Simulation summary

SiO<sub>2</sub>(101) (α-cristobalite, 4.9 single silanols/nm²), gain peak (mostly the antisymmetric N-C stretch of CH3 bonded to N) in the infrared difference spectrum (after less before, reacting groups only, field normal to the surface, 20 cm-1 line width) of the step O-H* + HfCp(NMe2)3 → O-Hf(C5H5)(NMe2)2* + HNMe2, cell area 1.6 nm² by r²SCAN+rVV10 (remark: not checked against measurements; the product may have lower forms) -> increase in I<sub>IR</sub> per cell, reported as one line of the same peak amplitude 6.9 km/mol
a-InGaZnO<sub>4</sub> at a low density of 5.53 g/cm³, In atom (bonded to 5 O; 3.87 Å from the defect) at an O vacancy holding one H (charge +1; as H on metal; the missing O was bonded to 2 In and 1 Ga; nearest metals In at 2.0 Å, In at 2.2 Å, Ga at 2.9 Å, Ga at 3.1 Å and Zn at 3.2 Å) by LAK on r²SCAN geometries (remark: such values missed their lab check, which had only other elements; a learned potential made the glass) -> ¹¹⁵In quadrupole coupling C_Q (eQV_zz/h) -227 MHz